gas-phase dissociation SnMeF3⁻ → SnF3 + CH3⁻ by ωB97M-V//ωB97X-D3(BJ) (remark: not checked against measurements) -> dissociation energy at 0 K 4.34 eV
alpha-quartz silica, (P_{Si} + P_{Si}) complex, charge +1, spin 1/2, about C1 symmetry, nucleus: Si with 4 O at 1.60 to 1.64 Å, 3.01 Å from the atom with the most spin by r2SCAN on HSE06 geometries (remark: this charge is never the stable one) -> net spin on the atom (in its Voronoi cell) 0.003 electrons
β-silicon nitride (#176), point defect Pt_{Si} by DD-RSH-CAM (remark: spin-orbit coupling matters here, and is left out; less sure for a partly filled d or f shell) -> transition level above valence band (-2/-3) 4.48 eV, transition level below conduction band (-2/-3) 2.40 eV, transition level above valence band (-3/-4) 5.15 eV, transition level below conduction band (-3/-4) 1.73 eV
platinum (#225), free-standing (111) slab, 4.07 nm thick,, 18 ML, T = 300 K, I ∥ [10-1], atomic-sphere projection by PBEsol -> share of the ballistic conductance carried by surface states (over 75% of their weight within 5 Å of the surface) 3 %
nickel monosilicide (#62), point defect Cl_{i} by r2SCAN + defect scattering theory (remark: not checked against measurements; a host atom left its site as it relaxed; another form has nearly the same energy) -> residual resistivity in the dilute limit (averaged over directions) 33.4 μΩ cm per at.%, residual resistivity in the dilute limit (along a) 24.8 μΩ cm per at.%, residual resistivity in the dilute limit (along b) 33.6 μΩ cm per at.%, residual resistivity in the dilute limit (along c) 41.9 μΩ cm per at.%
amorphous SiBCN with 8 at.% H (Si28B24N54C8H10 model), reaction B-C + H2O → B-OH + H-C of one molecule with one B-C bond, local environment of one bond selected as typical: 1.61 Å long, 2 N and 1 C on the attacked B, 1 B and 3 Si on the outgoing C, whose other bonds lie at 102°, 110° and 132° to it by transition-state theory on r2SCAN+rVV10 (remark: not checked against measurements; the glass is a bond-switching model; other bonds change too; this glass's gap and easiest reactions may be those of defects; may be several orders of magnitude too high; a higher saddle may lie on the way; no tunnelling or back reaction) -> log10 of the rate constant in s⁻¹ (once the molecule is beside the bond, 25 °C) -13.5, log10 of the rate per bond in s⁻¹ (in equilibrium with the gas at 1 bar, 25 °C) -13.5
bare TiN(100) slab, reaction [C4H9S]* + MoOF4 → F* + [C4H9S]MoOF3* at a full inhibitor layer of butanethiol (bound by BuSH → C4H9S* + ½ H2; 5.6 per nm²), 1.78 nm² surface unit cell by r2SCAN+rVV10 (remark: not checked against measurements; other bonds change too; the reference layer relaxed to a lower form) -> reaction energy (from the separated reactants to the separated products) 0.72 eV
fluorinated (-111) surface of monoclinic HfO2 with 18.3 F atoms per nm², reaction Hf(CH3COO)2* + 2 F* → Hf vacancy + HfF2(CH3COO)2(g) at a top Hf atom (originally bonded to already come out onto the surface, 6.3 Å from its site, and has 6 F), rebuilt surface structure, A_cell = 1.31 nm² by ωB97M-V//r2SCAN+rVV10 (remark: not checked against measurements; crowded by its periodic images; the surface has many rebuilt forms, and lower ones may exist; the surface is metastable, as it has a lower form) -> desorption energy of the etch product 3.88 eV